First-principles data

We ran PBEsol on Mg/Ge co-substituted AlN in the layered hexagonal phase, kept flat, with cation-site fractions of 8.33% and 8.33%, respectively (fully relaxed, single Al40Mg4Ge4N48 SQS) (remark: not checked against measurements) and found that its energy relative to the wurtzite phase is 191.9 meV per formula unit.

When a zero-bias MIM junction of FE Hf0.5Zr0.5O2(001) (Pca2_1) with W(110) on both sides (8 cation planes thick, ordered alloy, bcc W strained to fit the film, abrupt single-domain model, polarization counted from cubic fluorite, with V in place of all the outermost cations and 1/2 O added for each outermost cation at its top interface) is calculated with LDA on r²SCAN+rVV10 geometries (remark: not checked against measurements; sensitive to spin), the difference between the polarities in the two interfaces' mean electron barrier (polarized up minus down) is 0.02 eV.

We ran r²SCAN+rVV10 on one Re atom on free-standing monolayer 1T-TiS2 with one S vacancy in the upper face (at its deepest site) and found that its height above the sheet's mid-plane is 1.00 Å, its Bader charge of Re is 0.53 e, its Hirshfeld moment of Re is 0.01 μB, its net spin moment is 1 μB, its shortest Re-S distance is 2.25 Å and its shortest Re-Ti distance is 2.39 Å.

We ran r²SCAN+rVV10 on rev-vdW-DF2 geometries on an ordered monolayer of the phosphonic acid C10H6F17O3P (R-PO(OH)2 → RPO3* + H2, R = 1H,1H,2H,2H-perfluorodecyl) on unmodified platinum (111) (molecules packed at 3.75 per nm², 1 to a cell) (remark: not checked against measurements) and found that its reaction energy per molecule (from the uncoated surface and the gas, negative if favourable) is -0.93 eV and its work function of the uncoated surface is 5.84 eV.